Relaxed structures from a DFT study of interstitial V at the 30° Shockley partial in Si (Fd-3m)

They can include metastable forms and reference structures, such as a clean host or a free molecule. Learned potentials proposed many of the starting structures, and made any amorphous part.

The defect in the dipole's cell (Si576V, charge +1, net moment 4 μB), relaxed in r2SCAN:
577
Lattice="20.5541 -18.8822 0.9265 19.5229 18.8822 -0.7957 0 0 15.3992" pbc="T T T"
Si 11.994 9.027 -0.319
Si 27.565 9.829 -0.261
Si 16.5 5.888 -0.152
Si 25.378 6.677 -0.173
Si 25.361 9.025 -0.183
Si 14.233 9.808 -0.204
Si 14.261 12.176 -0.183
Si 16.55 3.532 -0.086
Si 23.22 3.533 -0.071
Si 23.169 5.885 -0.124
Si 18.725 6.668 -0.123
Si 18.707 9.024 -0.138
Si 20.93 9.807 -0.134
Si 20.939 12.163 -0.105
Si 23.159 12.949 -0.131
Si 16.502 12.952 -0.116
Si 23.193 15.306 -0.065
Si 21.014 2.741 -0.047
Si 16.561 15.311 -0.043
Si 18.803 16.106 -0.018
Si 12.379 -0.41 0.14
Si 18.91 -0.398 0.081
Si 14.551 0.389 0.067
Si 21.114 0.387 0.06
Si 12.423 -2.777 0.266
Si 25.751 -2.771 0.252
Si 28.087 -6.667 0.402
Si 10.289 -6.033 0.436
Si 10.284 -3.724 0.437
Si 30.334 -3.461 0.444
Si 30.324 -5.85 0.504
Si 8.048 -6.722 0.557
Si 5.877 -2.773 0.672
Si 32.596 -2.72 0.82
Si 5.952 -0.392 0.849
Si 3.787 0.409 0.941
Si 39.555 -0.409 1.067
Si 37.366 0.399 1.118
Si 32.804 -0.373 1.239
Si 4.065 2.763 1.163
Si 6.333 3.529 1.243
Si 6.378 5.893 1.319
Si 33.147 3.628 1.432
Si 33.145 5.964 1.484
Si 8.627 6.645 1.518
Si 28.692 6.733 1.628
Si 28.688 9.07 1.638
Si 10.877 9.836 1.579
Si 9.185 -0.624 1.717
Si 10.95 2.694 1.68
Si 30.939 2.922 1.686
Si 13.136 5.879 1.68
Si 26.5 5.906 1.74
Si 15.358 9.03 1.736
Si 13.174 3.516 1.761
Si 26.535 3.553 1.798
Si 19.841 5.881 1.811
Si 15.367 6.668 1.758
Si 22.058 6.666 1.802
Si 22.037 9.018 1.788
Si 17.59 9.809 1.783
Si 24.252 9.802 1.753
Si 17.608 12.169 1.812
Si 24.254 12.15 1.776
Si 19.837 12.953 1.829
Si 28.827 -0.387 1.918
Si 24.461 0.394 1.95
Si 17.678 2.744 1.863
Si 24.341 2.746 1.853
Si 19.895 3.527 1.869
Si 19.887 15.31 1.9
Si 22.113 16.106 1.884
Si 15.596 -0.399 2.041
Si 22.26 -0.405 1.978
Si 11.246 0.368 2.037
Si 17.801 0.392 2.004
Si 17.972 -16.115 2.098
Si 20.196 -15.318 2.079
Si 20.175 -3.537 2.113
Si 15.726 -2.753 2.128
Si 22.392 -2.756 2.119
Si 20.243 -12.961 2.151
Si 22.473 -12.178 2.168
Si 15.834 -12.149 2.205
Si 15.827 -9.801 2.231
Si 22.488 -9.818 2.197
Si 18.042 -9.023 2.193
Si 24.722 -9.041 2.244
Si 18.016 -6.671 2.18
Si 24.71 -6.678 2.222
Si 13.572 -5.903 2.243
Si 20.234 -5.89 2.17
Si 13.527 -3.55 2.192
Si 26.905 -3.526 2.22
Si 26.944 -5.892 2.3
Si 9.169 -2.883 2.328
Si 29.139 -2.713 2.296
Si 30.918 0.617 2.298
Si 29.201 -9.854 2.402
Si 11.39 -9.059 2.351
Si 11.376 -6.721 2.372
Si 31.453 -6.664 2.463
Si 6.942 -5.955 2.502
Si 6.961 -3.616 2.547
Si 33.7 -5.905 2.657
Si 33.745 -3.539 2.731
Si 7.256 0.365 2.698
Si 36.013 -2.772 2.813
Si 2.717 -0.407 2.86
Si 0.527 0.399 2.911
Si 36.282 -0.416 3.029
Si 34.116 0.396 3.107
Si 7.478 2.705 3.151
Si 34.208 2.773 3.313
Si 32.034 6.724 3.429
Si 9.748 3.432 3.536
Si 9.754 5.824 3.477
Si 11.994 9.028 3.532
Si 29.779 3.721 3.568
Si 29.795 6.032 3.551
Si 11.989 6.648 3.578
Si 14.231 9.815 3.648
Si 27.58 9.815 3.592
Si 14.318 2.736 3.728
Si 27.644 2.777 3.718
Si 16.494 5.884 3.699
Si 23.18 5.884 3.724
Si 18.72 6.666 3.728
Si 25.39 6.678 3.676
Si 18.706 9.023 3.711
Si 25.368 9.028 3.667
Si 20.93 9.808 3.716
Si 14.253 12.185 3.671
Si 20.945 12.165 3.743
Si 16.495 12.955 3.738
Si 23.167 12.951 3.717
Si 27.704 0.415 3.825
Si 21.024 2.742 3.802
Si 16.543 3.526 3.767
Si 23.231 3.53 3.78
Si 16.547 15.315 3.815
Si 23.215 15.309 3.78
Si 18.787 16.106 3.838
Si 18.953 -0.397 3.92
Si 25.533 -0.401 3.905
Si 14.439 0.386 3.949
Si 21.156 0.389 3.902
Si 21.279 -16.116 3.997
Si 16.893 -15.31 4.047
Si 23.52 -15.322 4.022
Si 19.056 -2.75 4.027
Si 12.226 -0.428 4.047
Si 16.923 -12.954 4.113
Si 23.577 -12.963 4.096
Si 19.142 -12.17 4.086
Si 19.148 -9.813 4.115
Si 21.372 -9.033 4.118
Si 21.351 -6.676 4.103
Si 16.904 -5.89 4.106
Si 23.577 -5.899 4.131
Si 16.848 -3.538 4.053
Si 23.525 -3.543 4.065
Si 12.416 -2.773 4.123
Si 25.745 -2.748 4.105
Si 25.819 -12.189 4.161
Si 12.511 -9.827 4.247
Si 25.844 -9.821 4.183
Si 14.717 -9.025 4.166
Si 14.694 -6.677 4.157
Si 28.085 -9.043 4.299
Si 28.093 -6.663 4.251
Si 10.245 -5.912 4.294
Si 30.332 -5.845 4.348
Si 10.225 -3.552 4.301
Si 30.349 -3.456 4.289
Si 8.046 -6.721 4.41
Si 5.918 -2.793 4.515
Si 6.132 -0.431 4.637
Si 32.631 -2.737 4.654
Si 3.925 0.391 4.744
Si 30.93 0.613 4.761
Si 32.988 -0.405 5.01
Si 39.488 -0.407 4.953
Si 37.293 0.398 5.016
Si 4.085 2.755 5.003
Si 6.347 3.519 5.077
Si 6.386 5.887 5.16
Si 33.138 3.619 5.258
Si 33.144 5.956 5.329
Si 30.937 2.871 5.392
Si 8.632 6.645 5.363
Si 10.875 9.84 5.429
Si 10.922 2.68 5.545
Si 13.127 5.868 5.533
Si 28.698 6.723 5.514
Si 28.69 9.06 5.509
Si 13.158 3.501 5.616
Si 26.539 3.55 5.647
Si 26.501 5.902 5.597
Si 15.361 6.661 5.608
Si 22.061 6.664 5.648
Si 15.356 9.024 5.583
Si 22.037 9.017 5.637
Si 17.589 9.805 5.632
Si 24.252 9.798 5.603
Si 24.25 12.147 5.631
Si 28.976 -0.367 5.691
Si 17.684 2.745 5.709
Si 24.343 2.745 5.712
Si 19.899 3.528 5.716
Si 19.844 5.882 5.658
Si 17.611 12.165 5.657
Si 19.841 12.952 5.675
Si 19.894 15.309 5.742
Si 22.122 16.107 5.723
Si 15.631 -0.4 5.847
Si 17.827 0.393 5.825
Si 24.45 0.392 5.829
Si 20.185 -15.318 5.936
Si 22.252 -0.403 5.853
Si 17.957 -16.116 5.958
Si 20.238 -12.96 6.005
Si 22.468 -12.174 6.021
Si 22.488 -9.815 6.047
Si 18.041 -9.024 6.044
Si 18.015 -6.671 6.034
Si 20.232 -5.891 6.022
Si 13.534 -3.555 6.041
Si 20.175 -3.537 5.965
Si 15.731 -2.754 5.97
Si 22.392 -2.755 5.97
Si 11.089 0.348 5.987
Si 15.831 -12.151 6.052
Si 15.825 -9.803 6.081
Si 24.722 -9.036 6.095
Si 24.715 -6.672 6.071
Si 13.577 -5.907 6.086
Si 26.949 -5.883 6.146
Si 26.917 -3.515 6.063
Si 29.154 -2.698 6.133
Si 11.389 -9.065 6.177
Si 11.38 -6.728 6.173
Si 29.202 -9.855 6.25
Si 31.447 -6.658 6.316
Si 9.143 -2.873 6.306
Si 6.936 -5.959 6.358
Si 6.943 -3.622 6.427
Si 33.692 -5.899 6.517
Si 33.733 -3.53 6.6
Si 35.995 -2.765 6.675
Si 2.776 -0.405 6.654
Si 0.582 0.398 6.718
Si 7.091 0.394 6.651
Si 36.152 -0.401 6.929
Si 9.141 -0.621 6.961
Si 33.944 0.425 7.031
Si 7.449 2.724 7.021
Si 34.161 2.785 7.168
Si 9.746 5.829 7.33
Si 32.033 6.72 7.276
Si 9.733 3.441 7.392
Si 29.849 3.549 7.4
Si 29.835 5.909 7.394
Si 11.984 6.648 7.428
Si 11.994 9.028 7.38
Si 27.569 9.821 7.441
Si 16.499 5.889 7.548
Si 25.383 6.672 7.527
Si 25.363 9.02 7.517
Si 14.233 9.809 7.495
Si 14.26 12.177 7.516
Si 27.845 0.42 7.636
Si 14.331 2.736 7.574
Si 27.661 2.765 7.562
Si 16.55 3.533 7.614
Si 23.226 3.53 7.63
Si 23.173 5.883 7.576
Si 18.725 6.668 7.576
Si 18.707 9.024 7.561
Si 20.93 9.807 7.566
Si 20.939 12.163 7.594
Si 23.158 12.95 7.569
Si 16.501 12.952 7.583
Si 23.193 15.306 7.634
Si 25.635 -0.4 7.731
Si 21.019 2.74 7.653
Si 16.56 15.311 7.656
Si 18.802 16.106 7.682
Si 21.291 -16.116 7.839
Si 12.379 -0.411 7.84
Si 18.917 -0.398 7.78
Si 14.55 0.389 7.767
Si 21.123 0.386 7.759
Si 16.864 -15.315 7.901
Si 23.531 -15.324 7.862
Si 23.582 -12.965 7.939
Si 19.134 -12.173 7.937
Si 16.841 -3.537 7.904
Si 23.531 -3.538 7.912
Si 19.049 -2.751 7.878
Si 16.911 -12.958 7.964
Si 25.825 -12.195 8.005
Si 19.147 -9.816 7.965
Si 25.846 -9.826 8.029
Si 14.71 -9.031 8.016
Si 21.371 -9.033 7.969
Si 14.683 -6.681 8.009
Si 21.355 -6.675 7.952
Si 16.894 -5.89 7.957
Si 23.582 -5.896 7.979
Si 12.422 -2.778 7.966
Si 25.757 -2.749 7.95
Si 12.496 -9.816 8.097
Si 28.084 -9.043 8.147
Si 28.089 -6.662 8.101
Si 10.289 -6.034 8.137
Si 10.284 -3.726 8.137
Si 30.33 -3.446 8.144
Si 30.323 -5.839 8.202
Si 8.05 -6.728 8.258
Si 5.877 -2.773 8.371
Si 32.599 -2.718 8.525
Si 5.951 -0.392 8.547
Si 3.786 0.409 8.639
Si 39.551 -0.408 8.764
Si 37.36 0.398 8.815
Si 4.065 2.763 8.862
Si 6.333 3.529 8.942
Si 32.82 -0.376 8.972
Si 6.378 5.893 9.018
Si 33.119 3.612 9.138
Si 33.137 5.95 9.181
Si 8.627 6.646 9.217
Si 28.703 6.711 9.319
Si 28.692 9.052 9.338
Si 10.876 9.837 9.277
Si 9.185 -0.624 9.416
Si 10.95 2.694 9.379
Si 30.912 2.876 9.374
Si 13.136 5.879 9.379
Si 26.505 5.898 9.441
Si 15.357 9.03 9.435
Si 13.174 3.516 9.461
Si 26.546 3.545 9.49
Si 19.842 5.881 9.51
Si 15.367 6.668 9.457
Si 22.059 6.665 9.5
Si 22.038 9.018 9.487
Si 17.59 9.809 9.482
Si 24.253 9.801 9.451
Si 24.254 12.149 9.475
Si 17.608 12.169 9.511
Si 19.837 12.953 9.528
Si 28.834 -0.382 9.647
Si 24.48 0.39 9.638
Si 17.679 2.744 9.561
Si 24.349 2.743 9.555
Si 19.896 3.527 9.567
Si 19.888 15.31 9.599
Si 22.113 16.107 9.583
Si 15.596 -0.4 9.74
Si 22.273 -0.403 9.677
Si 11.245 0.368 9.736
Si 17.801 0.391 9.7
Si 17.966 -16.116 9.796
Si 20.192 -15.319 9.778
Si 20.177 -3.537 9.811
Si 15.725 -2.754 9.827
Si 22.395 -2.755 9.816
Si 20.241 -12.962 9.85
Si 15.825 -12.155 9.905
Si 22.471 -12.179 9.867
Si 15.824 -9.806 9.93
Si 22.487 -9.82 9.896
Si 18.04 -9.025 9.892
Si 24.72 -9.043 9.943
Si 18.016 -6.673 9.879
Si 24.708 -6.681 9.921
Si 13.571 -5.905 9.943
Si 20.233 -5.891 9.868
Si 13.527 -3.552 9.892
Si 26.901 -3.532 9.916
Si 26.94 -5.895 9.999
Si 9.169 -2.883 10.027
Si 29.125 -2.71 10
Si 30.893 0.614 9.96
Si 29.201 -9.854 10.1
Si 11.389 -9.063 10.051
Si 11.376 -6.725 10.072
Si 31.452 -6.662 10.159
Si 6.942 -5.955 10.2
Si 6.961 -3.617 10.246
Si 33.7 -5.908 10.358
Si 33.746 -3.543 10.431
Si 7.255 0.365 10.396
Si 36.013 -2.775 10.514
Si 2.717 -0.407 10.557
Si 0.527 0.399 10.608
Si 36.292 -0.42 10.734
Si 34.128 0.385 10.818
Si 7.478 2.706 10.85
Si 34.206 2.763 11.007
Si 32.031 6.718 11.126
Si 9.748 3.432 11.236
Si 9.753 5.824 11.176
Si 11.994 9.028 11.23
Si 29.784 3.702 11.273
Si 29.795 6.016 11.257
Si 11.988 6.647 11.277
Si 14.231 9.813 11.348
Si 27.581 9.815 11.285
Si 14.317 2.736 11.427
Si 27.643 2.772 11.422
Si 16.494 5.884 11.398
Si 23.18 5.884 11.423
Si 18.72 6.666 11.426
Si 25.39 6.677 11.371
Si 18.706 9.023 11.41
Si 25.368 9.027 11.365
Si 20.93 9.808 11.415
Si 14.254 12.182 11.371
Si 20.945 12.165 11.442
Si 16.496 12.953 11.438
Si 23.167 12.951 11.416
Si 27.692 0.409 11.537
Si 21.024 2.742 11.501
Si 16.543 3.526 11.465
Si 23.232 3.53 11.475
Si 16.549 15.313 11.514
Si 23.215 15.309 11.479
Si 18.789 16.106 11.538
Si 18.951 -0.397 11.616
Si 25.525 -0.407 11.612
Si 14.439 0.386 11.647
Si 21.154 0.389 11.593
Si 21.278 -16.116 11.695
Si 16.889 -15.313 11.745
Si 23.52 -15.322 11.72
Si 19.055 -2.75 11.725
Si 12.226 -0.428 11.746
Si 16.921 -12.957 11.811
Si 23.577 -12.964 11.794
Si 19.14 -12.172 11.785
Si 19.146 -9.815 11.813
Si 21.37 -9.035 11.817
Si 21.349 -6.678 11.802
Si 16.903 -5.892 11.805
Si 23.575 -5.902 11.83
Si 16.847 -3.539 11.751
Si 23.521 -3.546 11.763
Si 12.415 -2.773 11.822
Si 25.741 -2.755 11.802
Si 25.819 -12.19 11.86
Si 12.51 -9.832 11.946
Si 25.844 -9.823 11.881
Si 14.715 -9.028 11.865
Si 14.693 -6.679 11.856
Si 28.092 -6.665 11.949
Si 28.084 -9.045 11.998
Si 10.245 -5.912 11.992
Si 30.332 -5.85 12.047
Si 10.225 -3.552 11.999
Si 30.345 -3.461 11.983
Si 8.046 -6.721 12.107
Si 5.918 -2.792 12.213
Si 6.131 -0.43 12.335
Si 32.629 -2.742 12.354
Si 3.924 0.391 12.443
Si 30.941 0.586 12.451
Si 33.005 -0.413 12.719
Si 39.496 -0.409 12.653
Si 37.305 0.397 12.715
Si 4.084 2.755 12.701
Si 6.347 3.518 12.776
Si 6.386 5.886 12.859
Si 33.153 3.611 12.963
Si 33.144 5.951 13.024
Si 30.951 2.867 13.111
Si 8.632 6.644 13.063
Si 10.876 9.838 13.128
Si 10.922 2.68 13.244
Si 13.127 5.868 13.232
Si 28.689 6.736 13.2
Si 28.688 9.072 13.207
Si 13.158 3.501 13.315
Si 26.533 3.556 13.34
Si 26.495 5.907 13.298
Si 15.361 6.66 13.307
Si 22.06 6.665 13.346
Si 15.356 9.024 13.283
Si 22.036 9.018 13.336
Si 17.589 9.804 13.331
Si 24.251 9.799 13.3
Si 24.249 12.147 13.33
Si 28.963 -0.418 13.382
Si 17.683 2.745 13.408
Si 24.337 2.748 13.413
Si 19.898 3.528 13.414
Si 19.843 5.882 13.357
Si 17.612 12.164 13.358
Si 19.841 12.951 13.375
Si 19.895 15.309 13.442
Si 22.123 16.107 13.423
Si 15.631 -0.4 13.545
Si 17.826 0.393 13.522
Si 24.422 0.394 13.514
Si 20.188 -15.318 13.634
Si 22.232 -0.407 13.551
Si 17.961 -16.117 13.654
Si 20.238 -12.961 13.703
Si 22.468 -12.176 13.72
Si 22.486 -9.817 13.746
Si 18.041 -9.026 13.743
Si 18.013 -6.673 13.733
Si 20.23 -5.893 13.721
Si 13.534 -3.554 13.74
Si 20.171 -3.539 13.664
Si 15.731 -2.753 13.669
Si 22.387 -2.758 13.669
Si 11.089 0.349 13.686
Si 15.832 -12.154 13.75
Si 15.824 -9.805 13.78
Si 24.72 -9.04 13.794
Si 24.711 -6.678 13.77
Si 13.577 -5.905 13.785
Si 26.946 -5.894 13.845
Si 26.906 -3.53 13.759
Si 29.147 -2.733 13.841
Si 29.202 -9.855 13.949
Si 11.39 -9.062 13.874
Si 11.38 -6.726 13.872
Si 31.448 -6.662 14.014
Si 9.143 -2.873 14.006
Si 6.936 -5.958 14.055
Si 6.943 -3.621 14.125
Si 33.693 -5.901 14.217
Si 33.734 -3.532 14.298
Si 35.997 -2.767 14.374
Si 2.778 -0.406 14.355
Si 0.586 0.398 14.419
Si 7.09 0.394 14.35
Si 36.169 -0.404 14.629
Si 9.141 -0.62 14.661
Si 33.963 0.424 14.724
Si 7.448 2.723 14.721
Si 34.179 2.783 14.868
Si 9.746 5.829 15.03
Si 32.052 6.734 14.973
Si 9.733 3.441 15.092
Si 29.821 3.634 15.112
Si 29.837 5.979 15.093
Si 11.985 6.648 15.128
V 30.166 1.105 15.206
Si 27.738 0.408 15.331
Si 14.331 2.736 15.273
Si 27.641 2.777 15.265
Si 25.559 -0.43 15.425
Si 21.292 -16.116 15.539
Si 16.878 -15.314 15.6
Si 23.532 -15.325 15.561
Si 23.582 -12.965 15.639
Si 19.137 -12.172 15.636
Si 16.84 -3.535 15.604
Si 23.521 -3.546 15.613
Si 19.048 -2.75 15.578
Si 16.915 -12.957 15.663
Si 25.825 -12.196 15.705
Si 19.147 -9.816 15.664
Si 25.845 -9.827 15.729
Si 14.714 -9.025 15.715
Si 21.371 -9.034 15.668
Si 14.685 -6.677 15.708
Si 21.352 -6.678 15.652
Si 16.896 -5.888 15.656
Si 23.578 -5.902 15.679
Si 12.5 -9.803 15.795
Si 28.084 -9.047 15.847
